Calculated properties

Co(CH3CH(CH2)CH3)(tmeda)Cl adsorbed on Al/Co-terminated CoAl(110), tmeda: tetramethylethylenediamine; rev-vdW-DF2 (remark: a bond is so stretched that an adsorbate may be little more than its pieces); net QTAIM charge on the adsorbate -0.80 e; ΔΦ upon adsorption (1 adsorbate per 1.6 nm²) -1.13 eV; ω_max of the adsorbate (harmonic) 3061 cm-1
OH adsorbed on the MeCp-precovered Ir(111) surface (1.9 MeCp/nm²), 1.61 nm² of surface per periodic cell; rev-vdW-DF2; net QTAIM charge on the adsorbate -0.48 e; adsorption-induced work function change 0.10 eV; ω_max of the adsorbate (harmonic) 3594 cm-1
Mo((CH3)3CN)2(C2H4)Cl adsorbed on Mo(110); rev-vdW-DF2 (remark: some starts fell apart, so it may be short-lived); net QTAIM charge on the adsorbate -1.96 e; ΔΦ upon adsorption (1 adsorbate per 1.75 nm²) -1.05 eV; ω_max of the adsorbate (harmonic) 3037 cm-1
CH2 on the bare rhodium (111) surface, molecular adsorption, coverage 1.01 nm⁻²; r²SCAN+rVV10 (remark: at best metastable, as a reacted form is lower in r2SCAN+rVV10); net atoms-in-molecules (Bader) charge on the adsorbate -0.29 e; work function change upon adsorption -0.26 eV; absolute value of the Hirshfeld magnetic moment on the adsorbate 0.00 μ_B
AlH3Br surface species on an Al3Ta(110) slab with aluminum termination; rev-vdW-DF2; net QTAIM charge on the adsorbate -1.48 e; ΔΦ upon adsorption (1 adsorbate per 1.4 nm²) 0.35 eV; ω_max of the adsorbate (harmonic) 1325 cm-1
tmm adsorbed on Ru/Si-terminated CsCl-type RuSi(110), tmm: trimethylenemethane; rev-vdW-DF2; net QTAIM charge on the adsorbate -0.76 e; ΔΦ upon adsorption (1 adsorbate per 0.97 nm²) -0.61 eV; ω_max of the adsorbate (harmonic) 3083 cm-1
MeOH adsorbed on hydroxylated hexagonal La2O3(0001), with 10.0 OH per nm², molecular adsorption, coverage 0.83 nm⁻²; r²SCAN+rVV10 (remark: one of several forms of this termination; the surface is metastable, as it has a lower form; a bond of the surface opens); net atoms-in-molecules (Bader) charge on the adsorbate -0.05 e; vacuum level shift upon adsorption 0.06 eV
cyclo[C(CHC)CHCHCHCHCH](ads) on Ru(0001); rev-vdW-DF2; net QTAIM charge on the adsorbate -0.85 e; ΔΦ upon adsorption (1 adsorbate per 1.02 nm²) -1.01 eV; ω_max of the adsorbate (harmonic) 3062 cm-1
W(NtBu)2(NMe2)2 adsorbed on Si(111), with one CH3 on each top Si atom, molecular adsorption, coverage 0.65 nm⁻²; r²SCAN+rVV10; net atoms-in-molecules (Bader) charge on the adsorbate 0.00 e; vacuum level shift upon adsorption -0.09 eV
acetic acid adsorbed on amorphous Al2O3 with 7.2 F per nm², coverage 0.90 per nm², intact; r²SCAN+rVV10 (remark: one small patch, and a learned potential made the glass; the surface is metastable, as it has a lower form); net atoms-in-molecules (Bader) charge on the adsorbate 0.02 e; vacuum level shift upon adsorption -1.33 eV
TiBr2* on Si-terminated TiSi(210) (cell axes b < c < a); rev-vdW-DF2; net QTAIM charge on the adsorbate -0.01 e; ΔΦ upon adsorption (1 adsorbate per 0.97 nm²) -0.01 eV; ω_max of the adsorbate (harmonic) 308 cm-1
adsorbed CH3N(CH2)CH2 on Al/Ir-terminated IrAl(110); rev-vdW-DF2; net QTAIM charge on the adsorbate -0.58 e; ΔΦ upon adsorption (1 adsorbate per 1.02 nm²) -0.81 eV; ω_max of the adsorbate (harmonic) 3024 cm-1
adsorbed Ti(NH)Cl on N/Ti-terminated TiN(100); rev-vdW-DF2; net QTAIM charge on the adsorbate -0.35 e; ΔΦ upon adsorption (1 adsorbate per 1.07 nm²) 0.58 eV; ω_max of the adsorbate (harmonic) 3436 cm-1
SiCl4 on the hydroxylated (-111) facet of monoclinic-phase HfO2 bearing both terminal (2.3 nm⁻²) and bridging (2.3 nm⁻²) OH, molecular adsorption, coverage 0.76 nm⁻²; r²SCAN+rVV10 (remark: at best metastable, as a reacted form is lower in r2SCAN+rVV10); net atoms-in-molecules (Bader) charge on the adsorbate 0.05 e; vacuum level shift upon adsorption 0.51 eV
Ni(CH3CH(CH3)NCHCHNC(CH3)CH3)(iPr-dad) adsorbed on Al/Ni-terminated NiAl(110), iPr-dad: 1,4-diisopropyl-1,4-diazabutadiene; rev-vdW-DF2; net QTAIM charge on the adsorbate -2.08 e; ΔΦ upon adsorption (1 adsorbate per 1.64 nm²) -1.55 eV; ω_max of the adsorbate (harmonic) 3021 cm-1
Zr(NEtMe)4 adsorbed on amorphous SiO2 with 4.1 Si-CH3 per nm², molecular adsorption, coverage 0.69 nm⁻²; r²SCAN+rVV10 (remark: one small patch, and a learned potential made the glass); net atoms-in-molecules (Bader) charge on the adsorbate 0.03 e; vacuum level shift upon adsorption 0.09 eV
N(CH3)2/C54-TiSi2(111) (Si-terminated, Si precoverage 8.8 nm⁻²), 1.36 nm² of surface per periodic cell; rev-vdW-DF2; net QTAIM charge on the adsorbate -0.71 e; adsorption-induced work function change -0.44 eV; ω_max of the adsorbate (harmonic) 2999 cm-1
trifluoroacetylacetone (enol) adsorbed on bare W(110), molecular adsorption, coverage 0.88 nm⁻²; r²SCAN+rVV10; net atoms-in-molecules (Bader) charge on the adsorbate -1.49 e; work function change upon adsorption -0.47 eV
TiBr adsorbed on Al-terminated γ-TiAl(110); rev-vdW-DF2; net QTAIM charge on the adsorbate 0.07 e; ΔΦ upon adsorption (1 adsorbate per 1.37 nm²) 0.07 eV; ω_max of the adsorbate (harmonic) 277 cm-1
Mo(NMe2)4 adsorbed on bare Cu2O(111), molecular adsorption, coverage 0.81 nm⁻²; r²SCAN+rVV10 (remark: partly dissociated, with a bond stretched by over 18%); net atoms-in-molecules (Bader) charge on the adsorbate 0.16 e; vacuum level shift upon adsorption -1.14 eV; absolute value of the Hirshfeld magnetic moment on the adsorbate 1.86 μ_B
CH3CH2CH surface species on a RuAl(100) slab with aluminum termination; rev-vdW-DF2; net QTAIM charge on the adsorbate -1.40 e; ΔΦ upon adsorption (1 adsorbate per 1.07 nm²) 0.39 eV; ω_max of the adsorbate (harmonic) 2988 cm-1
InMe2(OiPr) adsorbed on bare Cu(111), molecular adsorption, coverage 0.67 nm⁻²; r²SCAN+rVV10 (remark: at best metastable, as a reacted form is lower in r2SCAN+rVV10); net atoms-in-molecules (Bader) charge on the adsorbate -0.24 e; work function change upon adsorption -0.49 eV
pyrrole adsorbed on amorphous Si3N4 with 4.3 NH2 and 4.3 NH per nm², molecular adsorption, coverage 0.86 nm⁻²; r²SCAN+rVV10 (remark: one small patch, and a learned potential made the glass; the surface is metastable, as it has a lower form); net atoms-in-molecules (Bader) charge on the adsorbate -0.01 e; vacuum level shift upon adsorption 0.56 eV
Al(N(CH3)2)(dmap) adsorbed on Al-terminated θ-CuAl2(001), dmap: 1-dimethylamino-2-propoxide; rev-vdW-DF2; net QTAIM charge on the adsorbate -0.43 e; ΔΦ upon adsorption (1 adsorbate per 1.83 nm²) -1.25 eV; ω_max of the adsorbate (harmonic) 3045 cm-1
SiH2Cl2/Ge(100)-(2×1)-H (one H bonded to each dimer atom), molecular adsorption, coverage 0.78 nm⁻²; r²SCAN+rVV10; net atoms-in-molecules (Bader) charge on the adsorbate -0.03 e; vacuum level shift upon adsorption -0.29 eV
pyridine adsorbed on diamond(100)-(2×1), with one H on each dimer atom, molecular adsorption, coverage 0.99 nm⁻²; r²SCAN+rVV10; net atoms-in-molecules (Bader) charge on the adsorbate 0.00 e; vacuum level shift upon adsorption -0.05 eV
HNEtMe adsorbed on Si0.5Ge0.5(100)-(2×1), with one H on each dimer atom, molecular adsorption, coverage 0.82 nm⁻²; r²SCAN+rVV10 (remark: one random arrangement of the alloy); net atoms-in-molecules (Bader) charge on the adsorbate 0.00 e; vacuum level shift upon adsorption -0.33 eV
H2S on the fluorinated (001) surface of monoclinic ZrO2 carrying 7.5 bridging F atoms per nm², molecular adsorption, coverage 0.93 nm⁻²; r²SCAN+rVV10; net atoms-in-molecules (Bader) charge on the adsorbate 0.09 e; vacuum level shift upon adsorption -0.32 eV
SiMe3(NHSiMe3) adsorbed on bare θ-TaN(0001), ending in Ta, molecular adsorption, coverage 1.12 nm⁻²; r²SCAN+rVV10 (remark: the surface is metastable, as it has a lower form; at best metastable, as a reacted form is lower in r2SCAN+rVV10); net atoms-in-molecules (Bader) charge on the adsorbate -0.39 e; work function change upon adsorption -1.98 eV
adsorbed cyclo[CH(SiI)CHCHCHCH] on the Si-terminated Mo3Si(110) surface; rev-vdW-DF2; net QTAIM charge on the adsorbate -1.46 e; ΔΦ upon adsorption (1 adsorbate per 1.35 nm²) -0.16 eV; ω_max of the adsorbate (harmonic) 3005 cm-1
SiClOC(CH3)(CHC(CH3)(O)) on an IrSi(011) surface with an outermost Si layer (Miller indices for b < a < c); rev-vdW-DF2; net QTAIM charge on the adsorbate -0.69 e; ΔΦ upon adsorption (1 adsorbate per 1.57 nm²) -0.04 eV; ω_max of the adsorbate (harmonic) 3062 cm-1
MoO2 on Si-terminated tetragonal MoSi2(112) with 16.9 preadsorbed Si atoms/nm², 1.24 nm² of surface per periodic cell; rev-vdW-DF2 (remark: the surface itself rearranges; the layer rearranges into a lower form than its reference; the layer has a lower arrangement that the search missed); net QTAIM charge on the adsorbate -2.32 e; adsorption-induced work function change 0.05 eV; ω_max of the adsorbate (harmonic) 666 cm-1